DFT results

Q: What does transition-state theory on r2SCAN+rVV10 give for dicarbonyl(cyclopentadienyl)(ethyl)ruthenium adsorbed on a full inhibitor layer of acetylacetone (enol) (bound by Hacac + NH2* → C5H7O2* + NH3; 3.4 per nm²) on amorphous Si3N4 with 4.3 NH2 and 4.3 NH per nm² (1.16 nm² cell) (remark: not checked against measurements; one patch of a glass that a learned potential made; the slab has a lower form; with estimated vibrations)?
A: The Arrhenius activation energy of molecular desorption at 250 °C is 0.56 eV, the log10 of the frequency factor for molecular desorption in s⁻¹ at 250 °C is 17.9, the log10 of the first-order rate constant for molecular desorption in s⁻¹ at 150 °C is 11.3 and the log10 of the first-order rate constant for molecular desorption in s⁻¹ at 250 °C is 12.6.

Task: estimate the transition-state theory on rev-vdW-DF2//r2SCAN+rVV10 result for MoO2Cl2 adsorbed on a full inhibitor layer of benzotriazole (bound by benzotriazole → C6H5N3*; 2.0 per nm²) on bare molybdenum(110) (cell footprint 1.54 nm²) (remark: not checked against measurements; with estimated vibrations).
Answer: Arrhenius activation energy of molecular desorption at 400 °C 2.62 eV, log10 of the first-order rate constant for molecular desorption in s⁻¹ at 250 °C -7.1, log10 of the first-order rate constant for molecular desorption in s⁻¹ at 400 °C -1.4 and log10 of the first-order rate constant for molecular desorption in s⁻¹ at 550 °C 2.1

Q: What does transition-state theory on ωB97M-V//r2SCAN+rVV10 give for MoO2Cl2 adsorbed on a full inhibitor layer of acetic acid (bound by AcOH + OH* → C2H3O2* + H2O; 5.4 per nm²), less one molecule per cell, on a-Al₂O₃ with a surface OH coverage of 7.2 per nm² (cell footprint 1.11 nm²) (remark: not checked against measurements; one patch of a glass that a learned potential made; the reference layer relaxed to a lower form; the slab has a lower form; with estimated vibrations)?
A: The Arrhenius activation energy of molecular desorption at 400 °C is 1.19 eV, the log10 of the first-order rate constant for molecular desorption in s⁻¹ at 250 °C is 6.4, the log10 of the first-order rate constant for molecular desorption in s⁻¹ at 400 °C is 8.9 and the log10 of the first-order rate constant for molecular desorption in s⁻¹ at 550 °C is 10.5.

Task: estimate the transition-state theory on rev-vdW-DF2//r2SCAN+rVV10 result for TiCl4 adsorbed on a full inhibitor layer of aniline (bound by aniline → C6H6N* + ½ H2; 1.9 per nm²) on bare ruthenium(0001) (cell footprint 1.57 nm²) (remark: not checked against measurements; with estimated vibrations).
Answer: Arrhenius activation energy of molecular desorption at 250 °C 2.21 eV, log10 of the first-order rate constant for molecular desorption in s⁻¹ at 150 °C -8.8, log10 of the first-order rate constant for molecular desorption in s⁻¹ at 250 °C -3.7 and log10 of the first-order rate constant for molecular desorption in s⁻¹ at 350 °C -0.3